Calculated properties

formula  space group  theory  result
NaErO2  R-3m, #166  r²SCAN  DOS effective mass m_d* of the conduction band 0.41 m₀; effective density of states at the conduction band edge at 300 K 6.6e+18 cm⁻³; energy separation to the next conduction band 2.17 eV; effective hole mass 2.7 m₀; density of states effective mass of holes 7.4 m₀; N_V (300 K) 5e+20 cm⁻³
Ba2SrSb2  P21/c  r²SCAN+rVV10  DOS effective mass m_d* of the conduction band 1.3 m₀; effective density of states at the conduction band edge at 300 K 3.8e+19 cm⁻³; energy separation to the next conduction band 0.00 eV; effective hole mass 1.9 m₀; density of states effective mass of holes 2.2 m₀; N_V (300 K) 8.4e+19 cm⁻³
Cu2(CH4N2S)(CN)2  P21  r²SCAN  DOS effective mass m_d* of the conduction band 0.90 m₀; effective density of states at the conduction band edge at 300 K 2.1e+19 cm⁻³; energy separation to the next conduction band 0.35 eV; effective hole mass 5.8 m₀; density of states effective mass of holes 7.6 m₀; N_V (300 K) 5.3e+20 cm⁻³
Na2BaNpF8  I-4m2  r²SCAN  DOS effective mass m_d* of the conduction band 30 m₀; effective density of states at the conduction band edge at 300 K 4.2e+21 cm⁻³; energy separation to the next conduction band of the same spin 0.00 eV; energy separation to the opposite-spin conduction band minimum 0.99 eV; density of states effective mass of holes 39 m₀; N_V (300 K) 6e+21 cm⁻³
Tl5NbS4Cl2  Amm2  r²SCAN+rVV10  DOS effective mass m_d* of the conduction band 3.2 m₀; effective density of states at the conduction band edge at 300 K 1.4e+20 cm⁻³; energy separation to the next conduction band 0.14 eV; effective hole mass 0.92 m₀; density of states effective mass of holes 0.87 m₀; N_V (300 K) 2e+19 cm⁻³
Ba2CeSbO6  C2/m, #12  r²SCAN+U  DOS effective mass m_d* of the conduction band 1.5 m₀; effective density of states at the conduction band edge at 300 K 4.4e+19 cm⁻³; energy separation to the next conduction band of the same spin 0.44 eV; energy separation to the opposite-spin conduction band minimum 0.03 eV; density of states effective mass of holes 37 m₀; N_V (300 K) 5.5e+21 cm⁻³
OsPS  P2_1/c, #14  r²SCAN  DOS effective mass m_d* of the conduction band 1.4 m₀; effective density of states at the conduction band edge at 300 K 3.9e+19 cm⁻³; energy separation to the next conduction band 0.04 eV; effective hole mass 1.1 m₀; density of states effective mass of holes 5.1 m₀; N_V (300 K) 2.9e+20 cm⁻³
SrScH5  C2/c, #15  r²SCAN  DOS effective mass m_d* of the conduction band 3.1 m₀; effective density of states at the conduction band edge at 300 K 1.4e+20 cm⁻³; energy separation to the next conduction band 1.17 eV; effective hole mass 0.97 m₀; density of states effective mass of holes 0.96 m₀; N_V (300 K) 2.3e+19 cm⁻³
NaSmS2  R-3m, #166  r²SCAN  DOS effective mass m_d* of the conduction band 1.4 m₀; effective density of states at the conduction band edge at 300 K 3.9e+19 cm⁻³; energy separation to the next conduction band 2.60 eV; effective hole mass 1.4 m₀; density of states effective mass of holes 3.7 m₀; N_V (300 K) 1.8e+20 cm⁻³
LiNb3O8  C2/c, #15  r²SCAN  DOS effective mass m_d* of the conduction band 2.7 m₀; effective density of states at the conduction band edge at 300 K 1.1e+20 cm⁻³; energy separation to the next conduction band 0.13 eV; effective hole mass 2.9 m₀; density of states effective mass of holes 4.0 m₀; N_V (300 K) 2e+20 cm⁻³
Y2Te4SO14  P-1, #2  r²SCAN  DOS effective mass m_d* of the conduction band 3.9 m₀; effective density of states at the conduction band edge at 300 K 2e+20 cm⁻³; energy separation to the next conduction band 0.13 eV; effective hole mass 6.9 m₀; density of states effective mass of holes 9.8 m₀; N_V (300 K) 7.7e+20 cm⁻³
C17H18N2O  P2_1, #4  r²SCAN+rVV10  DOS effective mass m_d* of the conduction band 6.9 m₀; effective density of states at the conduction band edge at 300 K 4.5e+20 cm⁻³; energy separation to the next conduction band 0.00 eV; effective hole mass 14 m₀; density of states effective mass of holes 11 m₀; N_V (300 K) 9e+20 cm⁻³
PbGa2UBr8  P2/m  r²SCAN+U  DOS effective mass m_d* of the conduction band 8.6 m₀; effective density of states at the conduction band edge at 300 K 6.4e+20 cm⁻³; energy separation to the next conduction band of the same spin 0.11 eV; energy separation to the opposite-spin conduction band minimum 0.98 eV; effective hole mass 2.1 m₀; density of states effective mass of holes 2.3 m₀
alpha-SmB3O6  -  r²SCAN  DOS effective mass m_d* of the conduction band 6.3 m₀; effective density of states at the conduction band edge at 300 K 4e+20 cm⁻³; energy separation to the next conduction band 0.29 eV; effective hole mass 2.3 m₀; density of states effective mass of holes 3.7 m₀; N_V (300 K) 1.8e+20 cm⁻³
NaAcRuH6  P3m1, #156  r²SCAN  DOS effective mass m_d* of the conduction band 1.1 m₀; effective density of states at the conduction band edge at 300 K 2.9e+19 cm⁻³; energy separation to the next conduction band 1.73 eV; effective hole mass 5.2 m₀; density of states effective mass of holes 13 m₀; N_V (300 K) 1.2e+21 cm⁻³
CsVI3  P6_3/mmc, #194  r²SCAN+U+rVV10  DOS effective mass m_d* of the conduction band 3.3 m₀; effective density of states at the conduction band edge at 300 K 1.5e+20 cm⁻³; energy separation to the next conduction band of the same spin 0.00 eV; effective hole mass 4.6 m₀; density of states effective mass of holes 6.8 m₀; N_V (300 K) 4.4e+20 cm⁻³
Cs2LiCrO4  Cc  r²SCAN+U  DOS effective mass m_d* of the conduction band 14 m₀; effective density of states at the conduction band edge at 300 K 1.3e+21 cm⁻³; energy separation to the next conduction band of the same spin 0.00 eV; energy separation to the opposite-spin conduction band minimum 0.80 eV; effective hole mass 21 m₀; density of states effective mass of holes 11 m₀
CaSbO2I  Cmcm, #63  r²SCAN  DOS effective mass m_d* of the conduction band 1.4 m₀; effective density of states at the conduction band edge at 300 K 3.9e+19 cm⁻³; energy separation to the next conduction band 0.07 eV; effective hole mass 1.3 m₀; density of states effective mass of holes 2.1 m₀; N_V (300 K) 7.4e+19 cm⁻³
Na4TbY3S8  R-3m, #166  r²SCAN  DOS effective mass m_d* of the conduction band 1.4 m₀; effective density of states at the conduction band edge at 300 K 4.1e+19 cm⁻³; energy separation to the next conduction band 0.00 eV; effective hole mass 1.1 m₀; density of states effective mass of holes 2.2 m₀; N_V (300 K) 8.4e+19 cm⁻³
ordered Ga0.8Al0.2Sb  R3m, #160  r²SCAN+rVV10  DOS effective mass m_d* of the conduction band 0.047 m₀; effective density of states at the conduction band edge at 300 K 2.6e+17 cm⁻³; energy separation to the next conduction band 0.11 eV; effective hole mass 0.30 m₀; density of states effective mass of holes 0.92 m₀; N_V (300 K) 2.2e+19 cm⁻³
CaV2O5  Pmmn, #59  r²SCAN+U  DOS effective mass m_d* of the conduction band 11 m₀; effective density of states at the conduction band edge at 300 K 9.2e+20 cm⁻³; energy separation to the next conduction band of the same spin 0.00 eV; effective hole mass 6.8 m₀; density of states effective mass of holes 17 m₀; N_V (300 K) 1.7e+21 cm⁻³
Cs2U2PuTe6  C2/m, #12  r²SCAN+rVV10  DOS effective mass m_d* of the conduction band 3.9 m₀; effective density of states at the conduction band edge at 300 K 1.9e+20 cm⁻³; energy separation to the next conduction band of the same spin 0.20 eV; energy separation to the opposite-spin conduction band minimum 1.22 eV; effective hole mass 3.8 m₀; density of states effective mass of holes 6.7 m₀
C20H22N8Pd  P-1  r²SCAN+rVV10  DOS effective mass m_d* of the conduction band 5.2 m₀; effective density of states at the conduction band edge at 300 K 3e+20 cm⁻³; energy separation to the next conduction band 0.49 eV; effective hole mass 4.3 m₀; density of states effective mass of holes 6.6 m₀; N_V (300 K) 4.3e+20 cm⁻³
C10H16N6S  P-1, #2  r²SCAN+rVV10  DOS effective mass m_d* of the conduction band 11 m₀; effective density of states at the conduction band edge at 300 K 9.6e+20 cm⁻³; energy separation to the next conduction band 0.00 eV; effective hole mass 20 m₀; density of states effective mass of holes 12 m₀; N_V (300 K) 1e+21 cm⁻³